Calculated properties

| formula | system | functional | remark | height of the middle anion above the metals' mean at s = 2.17 Å [Å] | height of the middle anion above the metals' mean at s = 2.45 Å [Å] |
|---|---|---|---|---|---|
| In2S3 monolayer (α-In2Se3 prototype) | at +1% biaxial strain, uniform polarization reversal at fixed lattice, starting with the fourfold metal below and sixfold above, s is the path length over all atoms | r2SCAN+rVV10 | not checked against measurements | 0.06 | 0.00 |